Computed values

Cu₃Mo₂O₉ (Pnma) by DFT (r2SCAN) -> density 4.51 g/cm³, energy above competing phases 10 meV/atom, cohesive energy 4.98 eV/atom
Y4BiSe2 (Cmcm) by r2SCAN+rVV10 -> density 6.37 g/cm³, energy above competing phases 21 meV/atom, cohesive energy 5.10 eV/atom, states at Fermi level 0.45 per eV per atom
Pr₂Pd₃Al₅ (Ibam) by DFT (r2SCAN) -> density 6.29 g/cm³, energy above competing phases 21 meV/atom, states at Fermi level 0.49 per eV per atom
Y₂Pt₅Ge₃ (Ibam) by DFT (r2SCAN) -> density 12.51 g/cm³, energy above competing phases 37 meV/atom, cohesive energy 5.77 eV/atom, states at Fermi level 0.46 per eV per atom
La₂SnTe (I4₁/amd) by DFT (r2SCAN) -> density 6.16 g/cm³, energy above competing phases -4 meV/atom, cohesive energy 4.77 eV/atom, states at Fermi level 0.16 per eV per atom
Sr₃MnRuO₇ (Cmcm) by DFT (r2SCAN) -> density 5.72 g/cm³, energy above competing phases 13 meV/atom, cohesive energy 5.36 eV/atom, states at Fermi level 0.12 per eV per atom
Ti₄SiN₃ (P6₃/mmc) by DFT (r2SCAN) -> density 4.99 g/cm³, energy above competing phases 32 meV/atom, cohesive energy 6.34 eV/atom, states at Fermi level 0.44 per eV per atom
Mg₂CdTeSe₂ (Cmc2₁) by DFT (r2SCAN) -> density 4.24 g/cm³, energy above competing phases 47 meV/atom, cohesive energy 3.10 eV/atom
Er₂MgTe₄ (Fd3̄m) by r2SCAN+rVV10 -> density 6.07 g/cm³, energy above competing phases 10 meV/atom
Ba3NbO6 (P1) by DFT (r2SCAN) -> density 5.70 g/cm³, energy above competing phases 93 meV/atom, cohesive energy 5.82 eV/atom
SrAg₂GeS₄ (I4̄2m) by DFT (r2SCAN) -> density 4.65 g/cm³, energy above competing phases -19 meV/atom, cohesive energy 3.78 eV/atom; vs measured: density 4.688 g/cm³ (tetragonal, calculated from X-ray cell)
PdHf14ZrO32 (P1) by DFT (r2SCAN) -> density 9.63 g/cm³, energy above competing phases 20 meV/atom, cohesive energy 7.52 eV/atom
Fe4Si (I4/m) by DFT (r2SCAN) -> density 7.20 g/cm³, energy above competing phases 61 meV/atom, cohesive energy 4.79 eV/atom, states at Fermi level 0.46 per eV per atom
SrGd₂O₄ (Pnma) by r2SCAN+rVV10 -> density 7.42 g/cm³, energy above competing phases -12 meV/atom, cohesive energy 6.71 eV/atom
NaCuMg₂₈Al₂O₃₂ (Cmmm) by r2SCANh -> density 3.75 g/cm³, energy above competing phases 43 meV/atom
BaCoSi₂ (Pmmn) by DFT (r2SCAN) -> density 5.18 g/cm³, energy above competing phases 44 meV/atom, cohesive energy 4.49 eV/atom, states at Fermi level 0.59 per eV per atom